Simulation summary

monoclinic CoSb2 [P21/c], (001) surface, 5.8 Å film
functional: r2SCAN
electronic DOS in a window of about ±0.2 eV centered on the Fermi energy: 0.500 states/eV per atom

Ru, thin film exposing the (001) face, ≈9-Å-thick layer
functional: PBEsol
electronic DOS in a window of about ±0.2 eV centered on the Fermi energy: 1.469 states/eV per atom

SrPtIn2 [Cmcm], (001) surface, 7.9 Å film
functional: WC
remark: doubtful
electronic DOS in a window of about ±0.2 eV centered on the Fermi energy: 0.742 states/eV per atom

Al, thin film exposing the (111) face, approximately 12 Å thick, with Ti on the outermost Al sites
functional: LDA
electronic DOS in a window of about ±0.2 eV centered on the Fermi energy: 0.978 states/eV per atom
spin polarization around the Fermi energy: 21.79 %
max. atomic spin moment m$_{s}$: 0.610 μ_B

Ti2Si3Ge [C2], (100) surface, 8.5 Å film
functional: optB88-vdW
electronic DOS in a window of about ±0.2 eV centered on the Fermi energy: 0.490 states/eV per atom

cubic Ta [Im$\bar{3}$m, #229]
functional: PW91
electronic DOS in a window of about ±0.2 eV centered on the Fermi energy: 1.365 states/eV per atom
⟨v$_{F}$⟩: 5.860 10⁵ m/s

orthorhombic CoNiGeSi [Pmm2, #25], (110) facet, 8.9 Å thick film
functional: r2SCAN
remark: doubtful: the cells may differ in a second way, such as a distortion that only some of them made, so their differences needn't come from the stated change
electronic DOS in a window of about ±0.2 eV centered on the Fermi energy: 0.621 states/eV per atom

orthorhombic titanium nickel germanide TiNiGe$_{2}$ [Pmn2$_{1}$, #31], (100) facet, 9.7 Å thick film
functional: PBEsol
electronic DOS in a window of about ±0.2 eV centered on the Fermi energy: 0.554 states/eV per atom

hexagonal lanthanum scandium germanide La$_{3}$ScGe$_{3}$ [P$\bar{6}$m2, #187]
functional: PBE
remark: doubtful
electronic DOS in a window of about ±0.2 eV centered on the Fermi energy: 0.306 states/eV per atom

monoclinic HfSnSe$_{2}$Te$_{2}$ [Pm, #6]
functional: rev-vdW-DF2
electronic DOS in a window of about ±0.2 eV centered on the Fermi energy: 0.275 states/eV per atom

cubic vanadium nickel silicide VNiSi [F$\bar{4}$3m, #216]
functional: LDA
electronic DOS in a window of about ±0.2 eV centered on the Fermi energy: 1.404 states/eV per atom
⟨v$_{F}$⟩: 1.348 10⁵ m/s
spin polarization around the Fermi energy: 75.88 %
max. atomic spin moment m$_{s}$: 0.705 μ_B

monoclinic tantalum tin selenide TaSnSe$_{4}$ [P2/m, #10], isolated sheet, number of layers: 2
functional: LDA
electronic DOS in a window of about ±0.2 eV centered on the Fermi energy: 0.417 states/eV per atom

CoFe [Cmmm], (010) surface, 10.0 Å film
functional: PW91
electronic DOS in a window of about ±0.2 eV centered on the Fermi energy: 0.980 states/eV per atom
spin polarization around the Fermi energy: -68.68 %
max. atomic spin moment m$_{s}$: 2.704 μ_B

trigonal intermetallic AgCuAl$_{3}$ [P3m1, #156], (11$\bar{2}$0) facet, 6.3 Å thick film
functional: r2SCAN
electronic DOS in a window of about ±0.2 eV centered on the Fermi energy: 0.257 states/eV per atom

hexagonal niobium selenide NbSe$_{2}$ [P6$_{3}$/mmc, #194], isolated sheet, 1 monolayer
functional: PBE+D3(BJ)
electronic DOS in a window of about ±0.2 eV centered on the Fermi energy: 0.886 states/eV per atom

rhombohedral copper aluminum telluride CuAlTe$_{2}$ [R$\bar{3}$m, #166]
functional: PBEsol
electronic DOS in a window of about ±0.2 eV centered on the Fermi energy: 0.459 states/eV per atom
⟨v$_{F}$⟩: 5.987 10⁵ m/s

monoclinic intermetallic Pt$_{3}$Pd$_{2}$ [C2/m, #12], (100) facet, 12.0 Å thick film
functional: vdW-DF-C09
electronic DOS in a window of about ±0.2 eV centered on the Fermi energy: 1.770 states/eV per atom

rock-salt ZrN [Fm$\bar{3}$m, #225], (001) facet, 6.9 Å thick film
functional: PBE
electronic DOS in a window of about ±0.2 eV centered on the Fermi energy: 0.323 states/eV per atom

GaBSb2 [R3m], (11-20) surface, 6.0 Å film
functional: WC
remark: doubtful
electronic DOS in a window of about ±0.2 eV centered on the Fermi energy: 0.108 states/eV per atom

Li3N-type Na$_{3}$N, (11$\bar{2}$0) facet, 4.4 Å thick film
functional: AM05
electronic DOS in a window of about ±0.2 eV centered on the Fermi energy: 0.268 states/eV per atom

orthorhombic iron antimonide FeSb$_{2}$ [Pnnm, #58], (001) facet, 4.7 Å thick film
functional: LDA
remark: doubtful
electronic DOS in a window of about ±0.2 eV centered on the Fermi energy: 1.148 states/eV per atom

trigonal hafnium titanium vanadium nitride HfTiVN$_{3}$ [P3m1, #156]
functional: PBE
remark: doubtful
electronic DOS in a window of about ±0.2 eV centered on the Fermi energy: 0.514 states/eV per atom
polycrystalline shear modulus in the Voigt-Reuss-Hill approximation: 162.3 GPa
Young's modulus (Voigt–Reuss–Hill average): 404.9 GPa
elastic modulus C$_{11}$: 460.9 GPa
elastic modulus C$_{12}$: 139.0 GPa
elastic modulus C$_{13}$: 189.9 GPa

vulcanite CuTe [Pmmn, #59], isolated sheet, 1 monolayer
functional: r2SCAN
electronic DOS in a window of about ±0.2 eV centered on the Fermi energy: 0.332 states/eV per atom

tetragonal potassium iron arsenide KFe$_{2}$As$_{2}$ [I4/mmm, #139], (101) facet, 3.6 Å thick film
functional: revPBE
electronic DOS in a window of about ±0.2 eV centered on the Fermi energy: 0.618 states/eV per atom
spin polarization around the Fermi energy: -74.11 %
max. atomic spin moment m$_{s}$: 2.144 μ_B